First-principles data

We ran the RPA on a second structure type (on r2SCAN's orbitals) on NaCdP [P4/nmm] (type: half-Heusler) and found that its RPA energy difference (half-Heusler minus reference structure) is 18 meV/atom and its absolute RPA energy difference from the half-Heusler structure is 18 meV/atom.